Task: estimate the r²SCAN+rVV10 result for the reaction I* + H* → HI(g) (recombinative desorption) at the two atoms of one dimer (Ge-I and Ge-H) on H/Ge(001)-(2×1), H-covered everywhere but the reaction site (2.56 nm² surface cell).
Answer: zero-point correction to the reaction energy (to the separated products) -0.08 eV

Task: estimate the r²SCAN+rVV10 result for the reaction O-H* + O-Zr(NEtMe)3* → (O)2Zr(NEtMe)2* + HNEtMe (later ligand exchange; following O-H* + Zr(NEtMe)4 → O-Zr(NEtMe)3* + HNEtMe; the grafted Zr is bonded to one O and one OH of the surface) on OH-terminated amorphous Ta2O5 (4.7 OH/nm²) (1.27 nm² surface cell) (remark: may be largely strain; one patch of a glass that a learned potential made).
Answer: zero-point correction to the reaction energy (to the separated products) 0.04 eV

Task: estimate the r²SCAN+rVV10 result for the etch step (*Si)(*SiF)SiF2 + F2(g) → (*Si)SiF3 + *SiF2 (F2 breaking the Si-Si chain bond; once the site has reacted with 1 F2) on F-terminated Si(110) (one F per surface Si atom) (1.25 nm² surface cell) (remark: a ligand bridges two atoms, which the equation doesn't show; the molecule's second half may instead land elsewhere or escape).
Answer: zero-point correction to the reaction energy (from the separated reactants to the product) 0.09 eV

Task: estimate the r²SCAN+rVV10 result for the reaction Si-O + HCl → Si-Cl + H-O of one molecule with one Si-O bond in a-Al2SiO5 (one 1.61 Å bond screened for low product energy, nearest neighbours 4 O for the attacked Si and 1 Si plus 1 Al for the leaving O, whose bond angle is 113°) (remark: a learned potential made the glass; other bonds change too; the molecule splits at another bond first).
Answer: zero-point correction to the reaction energy (from the free gas and the empty glass) 0.14 eV

Task: estimate the r²SCAN+rVV10 result for the etch step (*NH)2(*O)SiF + HF(g) + HF(g) → (*NH)(*O)SiF2 + *NH2 + HF(g) (HF breaking the Si-N back bond, with a second HF as the proton's relay) on non-crystalline Si2N2O with functional groups at areal densities of 1.7 nm⁻² (NH2), 3.4 nm⁻² (OH) and 3.4 nm⁻² (NH) (Si site with initial bond lengths Si–F 1.59 Å, Si–O 1.64 Å, Si–N 1.69 and 1.71 Å, 1.71 Å bond cleaved, 1.18 nm² cell) (remark: its edge-sharing tetrahedra may be unusually reactive; one patch of a glass that a learned potential made; one site of one small amorphous model; the surface is metastable, as it has a lower form).
Answer: zero-point correction to the reaction energy (from the separated reactants to the separated products) 0.11 eV

Task: estimate the r²SCAN+rVV10 result for the ligand transfer F* + AlH(CH3)2 → H* + AlF(CH3)2, which hands H to a top Zr atom (originally bonded to 5 F and 3 O) on F-covered monoclinic ZrO2(-111), 18.0 F atoms/nm² (1.33 nm² surface cell) (remark: the product has a lower form; the starting site has a lower form; the surface is metastable, as it has a lower form).
Answer: zero-point correction to the reaction energy (from the separated reactants to the separated products) 0.06 eV